compound	system	theory	remark	net Ir growth per cycle (100 °C) [atoms/nm²]	net Ir growth per cycle (200 °C) [atoms/nm²]	net Ir growth per cycle (300 °C) [atoms/nm²]
thermal ALD of Ir on Ir(111) from Ir(CH2CHCHCH2)Cp, then N2O	doses: 10 Pa for 2 s then 100 Pa for 10 s, with 5 s purges	a mean-field microkinetic model on RPBE//rev-vdW-DF2 (worse than guessing on published processes)	this model missed its lab check; the model has no sink for the precursor's carbon, so any that stays limits growth; no growth of Ir; that may be false, as this functional puts deposition too far uphill	0.00	0.00	-0.074